DFT results

- amorphous HfO2 with 6.7 OH per nm², surface O atom (bonded to 3 Hf; 3.9 Å below the adsorbate-free surface's top heavy atom) beside intact adsorbed AlMe3, coverage 0.84 per nm²: PBEsol ΔSCF on r²SCAN+rVV10 geometries (remark: its lab check passed, but had no case like this; one small patch, and a learned potential made the glass; a bond of the surface opens) core-level O 1s binding energy (from the vacuum level of the adsorbate-free surface, calibrated to one measured line) 534.42 eV, core-level O 1s binding-energy shift (relative to the substrate's own line) -0.09 eV
- gas-phase reaction [Ga(OiPr)]2 → 2 Ga(OiPr): a collision-limit estimate on ωB97M(2)//PBE0-D3(BJ) (remark: not checked against measurements) log10 of an upper bound on the high-pressure rate constant in s⁻¹ (200 °C) 6.4, log10 of an upper bound on the high-pressure rate constant in s⁻¹ (300 °C) 8.8, log10 of an upper bound on the high-pressure rate constant in s⁻¹ (400 °C) 10.4
- amorphous form of InGaZnO₄, O atom (bonded to 2 Ga and 1 Zn; 3.07 Å from the defect) at an O vacancy (charge +2; the missing O was bonded to 2 In and 2 Zn; nearest metals Zn at 2.2 Å, In at 2.4 Å, In at 2.4 Å, Ga at 3.0 Å and Zn at 3.5 Å): r2SCAN (remark: not checked against measurements; a learned potential made the glass; includes a lasting rearrangement of the glass; without the cell's charged background, about 0.2 eV higher per unit of positive charge; with the core hole its sign may differ) initial-state O 1s binding-energy shift (relative to its element's mean in the defect-free film) 0.92 eV, initial-state O 1s binding-energy shift (relative to the same atom without the defect) 0.24 eV
- bulk SnO₂ (P42/mnm) in which F substitutes for 2.08 mol% of the O (dopant density 1.1×10²¹ cm⁻³), non-SOC calculation, ordered array of neutral impurities, host at its undoped r2SCAN lattice constants: TASK on r²SCAN geometries (remark: the same calculation in HSE06 missed its lab check) Fermi level above the valence band edge 3.777 eV, rise of the absorption edge 1.319 eV, optical effective mass of the electrons 0.419 m_e, unscreened plasma energy 1.94 eV
- cubic BN (boron nitride) in F4̄3m, cubic, B-site Na (Na(B)), q = +1, S = 3/2, without phonon–carrier scattering, n_def = 1×10²⁰ cm⁻³: PBEsol (partly with r²SCAN force constants) + T-matrix and Boltzmann transport (remark: the same calculation in r2SCAN missed its lab check on dopants that give free carriers; the defect's scattering is probably a little low; leaves out scattering by the defect's spin or reorientation; from a small supercell, whose images affect the defect strongly) mean phonon-defect scattering rate (3 THz) 2.3 ns⁻¹, mean phonon-defect scattering rate (4 THz) 23 ns⁻¹, mean phonon-defect scattering rate (6 THz) 470 ns⁻¹, mean phonon-defect scattering rate (8 THz) 72 ns⁻¹, mean phonon-defect scattering rate (12 THz) 81 ns⁻¹, mean phonon-defect scattering rate (16 THz) 130 ns⁻¹
- a single H adatom on Ni(111): RPBE distance to the nearest Ni atom (at its lowest site) 1.72 Å, height above the clean surface's outermost atom (at its lowest site) 0.94 Å, Bader charge (at its lowest site) -0.28 e, magnitude of its Hirshfeld spin moment (at its lowest site) 0.00 μB, energy in the hcp hollow less that in the fcc hollow 0.018 eV
- OH-terminated amorphous SiO₂ (4.1 OH nm⁻²), reaction O-H* + Si3H8 → O-SiH(SiH3)2* + H2, 1.45 nm² surface unit cell: r²SCAN+rVV10 (remark: this method missed its lab check on barriers; one patch of a glass that a learned potential made; the slab has a lower form) activation barrier (from the adsorbed state) 1.65 eV, transition-state energy (relative to the separated reactants) 1.00 eV
- decomposition of surface-bound CH₃OH to surface-bound CH₂OH and H on Mo(110) with 10.7 coadsorbed F atoms per nm², 1.12 nm² surface supercell: harmonic transition-state theory on RPBE//rev-vdW-DF2 (remark: the layer rearranges into a lower form than its reference; the layer has a lower arrangement that the search missed; the barrier may be too high, as the path starts above the reactants' lowest state; counts from the reactant's rearranged layer; the top may be too high, as its layer is in a higher form than the reactant's) log10 of the forward rate constant in s⁻¹ (200 °C) -0.1, log10 of the forward rate constant in s⁻¹ (300 °C) 2.1, log10 of the forward rate constant in s⁻¹ (400 °C) 3.7
- clean TiN(100) surface, reaction [C6H13S]* + MoO2Cl2 → Cl* + [C6H13S]MoO2Cl at a full inhibitor layer of hexanethiol (bound by HexSH → C6H13S* + ½ H2; 5.6 per nm²), at a gas pressure of 10 Pa, in a 1.78 nm² simulation cell: transition-state theory on r²SCAN+rVV10 (remark: not checked against measurements; from a constrained structure, not a true saddle; its electronic state is in doubt; the top may be a constrained point on the way into the layer; with estimated vibrations) Arrhenius activation energy of the reaction from the adsorbed state (400 °C) 1.94 eV, log10 of the prefactor of the reaction from the adsorbed state in s⁻¹ (400 °C) 12.0, log10 of the rate constant of the reaction from the adsorbed state in s⁻¹ (400 °C) -2.5
- the aqueous cleavage of the Ge-O bond of Ge(OH)3-OSi(OH)3 (a cluster model of SiGe's oxide) by water, 3 further explicit waters, in pure water, associative path: ωB97M-V/C-PCM//B3LYP-D4 (remark: this method missed its lab check; the change with temperature is unreliable) log10 of the Eyring rate per bond in s⁻¹ (80 °C, in pure water) 2.7, log10 of the Eyring rate per bond in s⁻¹ (160 °C, in pure water) 2.5
- Si(111), with one H on each top Si atom, etch step (*Si)SiH2Cl + HCl(g) → *SiH + SiH2Cl2(g) (HCl breaking the last Si-Si back bond), 1.15 nm² cell: HSE06-D3(BJ)//r²SCAN+rVV10 with a ωB97M-V cluster correction (remark: r2SCAN+rVV10 missed its lab check on barriers) activation barrier (from the adsorbed state) 1.69 eV, transition-state energy (relative to the separated reactants) 1.48 eV, reverse barrier (from the adsorbed products) 2.36 eV
- p(2×2)-O/Ir(111) (0.25 ML, fcc hollow), surface Ir atom (bonded to 9 Ir, and to Cl of the adsorbate; 1.2 Å below the adsorbate-free surface's top heavy atom) beside intact adsorbed SiCl4, θ = 0.98 nm⁻²: r²SCAN ΔSCF on r²SCAN+rVV10 geometries (remark: its lab check passed, but had no case like this; at best metastable, as a reacted form is lower) core-level Ir 4f7/2 binding energy (from the Fermi level, calibrated to one measured line) 60.21 eV, core-level Ir 4f7/2 binding-energy shift (relative to the substrate's own line) -0.60 eV, initial-state part of the Ir 4f7/2 shift (relative to the substrate's own line) -0.58 eV, final-state (screening) part of the Ir 4f7/2 shift (relative to the substrate's own line) -0.02 eV
- acetic acid adsorbed on bare rutile TiO2(110), molecular adsorbate, areal density 0.87 nm⁻²: r²SCAN+rVV10 (remark: depends on the slab's thickness; at best metastable, as a reacted form is lower in r2SCAN+rVV10) adsorption energy (negative if bound) -1.56 eV
- surface step CH₃C(O)CHC(CH₂)O* + O* → CH₂C(O)CHC(CH₂)O* + OH* on the (211) face of rhodium: harmonic transition-state theory on rev-vdW-DF2 (remark: this method missed its lab check on barriers; the barrier may be too low, as DFT didn't follow the whole path) log10 of the forward rate constant in s⁻¹ (200 °C, per site at unit coverages) 3.6, log10 of the forward rate constant in s⁻¹ (300 °C, per site at unit coverages) 5.1, log10 of the forward rate constant in s⁻¹ (400 °C, per site at unit coverages) 6.2, log10 of the backward rate constant in s⁻¹ (300 °C, per site at unit coverages) 2.4
- hydrogen interstitial (H_i) in amorphous Ga-Zn oxide with Ga:Zn = 1:2: HISS (remark: a learned potential made the glass; not checked against measurements) standard deviation over sites of the transition level (+1/-1, counting only the hydride at -1) 0.18 eV
- Ti + Ag system (two neutral atoms in free space), lowest-energy state found, zero impact parameter, as a function of c.m. collision energy: scalar-relativistic r²SCAN (remark: not checked against measurements) distance of closest approach (at 1000 eV) 0.599 Å, distance of closest approach (at 3000 eV) 0.4125 Å